First-principles data

Within harmonic transition-state theory on RPBE//rev-vdW-DF2, SiHCl₂(ads) → SiCl₂(ads) + H(ads) on NiSi(010) (Ni/Si termination, b < a < c) is found to have a log10 of the forward rate constant in s⁻¹ (200 °C) of 11.3, a log10 of the forward rate constant in s⁻¹ (300 °C) of 11.7, a log10 of the forward rate constant in s⁻¹ (400 °C) of 12.0 and a log10 of the backward rate constant in s⁻¹ (300 °C, per site at unit coverages) of 4.5.
Within HSE06 on r²SCAN geometries, a Ga atom (bonded to 4 O at 1.84 to 1.90 Å) (the higher in coupling of 2 such) in non-crystalline In-Ga oxide of metal composition In:Ga = 1:5 (pristine structure from quench run 5) (remark: such values missed their lab check; a learned potential made the glass) is found to have a quadrupole coupling C_Q of ⁷¹Ga of -10.6 MHz.
Within DFT-r2SCAN, the point defect Be_Pt in cubic PtAl₂ [Fm3̄m] (chemical-potential range limited by precipitation of the pure elements or by vacancies forming spontaneously, without other compounds as competing phases) (remark: not checked against measurements) is found to have a solution energy (Pt-rich, Be from bulk Be) of 2.90 eV and a solution energy (Al-rich, Be from bulk Be) of 0.00 eV.
Within DFT-r2SCAN, InP (F-43m) at a substitutional Sn doping level of 3.1×10²⁰ cm⁻³ (P-site dopant fraction x = 1.56%) (without spin-orbit coupling, r2SCAN+rVV10 cell size and shape kept as before doping, periodically spaced neutral dopants) (remark: not checked against measurements; its carriers are neither clearly free nor bound) is found to have a shift of the conduction band edge on doping (aligned at the host's cores) of 0.034 eV, a spectral weight kept by the conduction band edge of 98 %, a share of the conduction band edge on Sn of 0.3 % and a spin splitting of the conduction band edge (minority minus majority) of 0.003 eV.
Within rev-vdW-DF2, an ordered monolayer of the thiol C10H5F17S (R-SH → RS* + ½ H2, R = 1H,1H,2H,2H-perfluorodecyl) on unmodified iridium (111) (3.14 molecules/nm², 2 per cell) (remark: not checked against measurements; a thicker slab probably binds a little more strongly) is found to have a reaction energy per molecule (from the uncoated surface and the gas, negative if favourable) of -2.41 eV and a reaction energy per area (from the uncoated surface and the gas, negative if favourable) of -7.6 eV/nm².
Within rev-vdW-DF2, the reaction CH2CHCH(CH2)O* → CH2CHCHCH2* + O* on Rh(100) (remark: not checked against measurements) is found to have a reaction energy (each species adsorbed separately) of -0.77 eV.
Within DFT (LDA), polar orthorhombic (Pca21) HfO2 with Eu on 12.5% of the cation sites and compensating vacancies on 3.12% of the O sites (stress-free, one quasi-random Hf28Eu4O62 cell, uniform polarization reversal with oxygen crossing the cation planes, through Pbcm) (remark: not checked against measurements) is found to have a switching barrier of 174.0 meV per formula unit, an energy of the reversed state relative to the start, with the dopants left in place of 25.2 meV per formula unit and a spontaneous polarization (half the charge switched along c) of 70.1 μC/cm².
5-atom Mn cluster on the Cu(100) surface (not reacted with the substrate) was studied in r²SCAN+rVV10 (remark: this method missed its lab check), where its energy of the heaped or upright form less the flat-lying form equals 0.84 eV.
Within DFT-PBEsol, Pt migration by the interstitial mechanism in cubic Y2O3 [Ia-3] (path: the lowest for long-range travel, charge 0) (remark: not checked against measurements) is found to have a migration barrier of 1.44 eV, a migration volume (positive if pressure raises the barrier) of -8.1 Å³, a slope of the migration barrier with tensile biaxial strain in the (001) plane (minimum over orientations) of 2 meV/%, a slope of the migration barrier with tensile biaxial strain in the (001) plane (maximum over orientations) of 137 meV/%, a slope of the migration barrier with tensile strain under uniaxial stress along [110] (minimum over orientations) of -75 meV/% and a slope of the migration barrier with tensile strain under uniaxial stress along [110] (maximum over orientations) of 139 meV/%.
Within BEEF-vdW on rev-vdW-DF2 geometries, an ordered monolayer of the phosphonic acid C11H23O3P (R-PO(OH)2 → RPO3H* + H*, R = undec-10-enyl, H* on a surface anion) on clean rutile SnO₂(110) (3.11 molecules/nm², 2 per cell) (remark: not checked against measurements; sensitive to the slab's thickness; a proton has passed between the heads, so the equation gives their average form) is found to have a reaction energy per molecule (from the uncoated surface and the gas, negative if favourable) of -3.40 eV.
Si_In–Ti_In in bixbyite In₂O₃ (charge +2, on the In site with 6 O at 2.13 to 2.23 Å, atom: O with 1 Si at 1.69 Å and 2 In at 2.33 to 2.47 Å, 1.7 Å from the defect) was studied in r²SCAN ΔSCF (remark: such values missed their lab check), where its core-level O 1s binding-energy shift (relative to the perfect crystal) equals 1.16 eV, its initial-state part of the O 1s shift (relative to the perfect crystal) equals 0.82 eV and its final-state (screening) part of the O 1s shift (relative to the perfect crystal) equals 0.34 eV.
near-interfacial F_i defect in an a-HfO₂/a-InGaZn₄O₇ stack (distance to interface 1 = 4.6 Å, in a-HfO₂, CN(Hf) = 2 at q = +1, CN(Hf) = 3 at q = -1) was studied in DFT-HSE06 (remark: one site in one model; includes a wider rearrangement of the stack; involves a charge at which the stack's own anions bond to each other; its depth differs with its charge; this method missed its lab check; includes rebonding), where its mass-weighted displacement ΔQ between the charge states (+1/-1) equals 25.0 amu^½ Å.
Within r²SCAN+rVV10 on rev-vdW-DF2 geometries, an ordered monolayer of the amine C4H11N (R-NH2 → RNH2*, R = butyl) on clean rutile TiO₂(110) (2.61 molecules/nm², 1 per cell) (remark: this kind of calculation missed its lab check; sensitive to the slab's thickness; such changes were mostly too negative) is found to have a change in work function on coating (the step in the vacuum level, with no band bending) of -2.02 eV.
Within DFT-PBEsol, the band of the antisymmetric C-H stretch of CH3 bonded to N (the higher in wavenumber of 2 such; one mode per cell) at the reacting site after the step SiMe3(NMe2) → SiMe3* + NMe2* on bare hexagonal-structure La₂O₃(0001) slab (1.2 nm² per periodic cell) (remark: not checked against measurements; the product may have lower forms; rough, from few k-points) is found to have an infrared intensity (per cell, summed over both in-plane directions) of 54 km/mol.
a missing arsenic atom near the interface of In₀.₅Ga₀.₅As coherently grown on InP(001) (3.7 Å into In₀.₅Ga₀.₅As from interface no. 1, site having 2 Ga and 2 In atoms as bonding partners) was studied in DFT-HSE06 (remark: one site in one model; one charge is only metastable; not converged with the cell's size; this method missed its lab check; includes rebonding), where its vertical level above valence band of In0.5Ga0.5As (charge 0 to -1) equals 1.08 eV, its relaxation energy after the vertical transition (charge 0 to -1) equals 0.41 eV, its vertical level above valence band of In0.5Ga0.5As (charge -1 to 0) equals 0.40 eV, its relaxation energy after the vertical transition (charge -1 to 0) equals 0.28 eV and its mass-weighted displacement ΔQ between the charge states (0/-1) equals 8.0 amu^½ Å.
Hf(NH)Br₄/HfN(100) with mixed Hf/N termination was studied in rev-vdW-DF2 (remark: this method missed its lab check), where its formation energy (against Hf(s), HBr(g), NH3(g) and H2(g)) equals -11.06 eV.